Computed values

crystal; space group; functional; result
SrHfVO5; C2/c; r2SCAN+U; net magnetization 0.10 T
La2Y6Sc; P-6m2; r2SCAN meta-GGA; "net magnetization 0.013 T; spin polarization of the density of states at the Fermi level 14 %"
MnHfV2O6; P1; r2SCAN+U; net magnetization 0.11 T
NaUPd6; P4/mmm; r2SCAN meta-GGA; "net magnetization 0.16 T; spin polarization of the density of states at the Fermi level 29 %"
UBr2F; R3m; r2SCAN+rVV10; net magnetization 0.33 T
K5O2Cl2; C2/m; r2SCAN+rVV10; "net magnetization 0.049 T; spin polarization of the density of states at the Fermi level -100 %"
Co3Se8; R-3; r2SCAN meta-GGA; "net magnetization 0.058 T; spin polarization of the density of states at the Fermi level 100 %"
Ba6IrO; P-31m; r2SCAN+rVV10; "net magnetization 0.019 T; spin polarization of the density of states at the Fermi level 19 %"
Li3Co9O16; P1; r2SCAN+U; net magnetization 0.18 T
Rb3Li2F6; Fmmm; r2SCAN meta-GGA; "net magnetization 0.066 T; spin polarization of the density of states at the Fermi level -100 %"
Cs2CeNp2Se6; C2/m; r2SCAN+rVV10; net magnetization 0.23 T
Na4La2Br9; P-3c1; r2SCAN+rVV10; net magnetization 0.024 T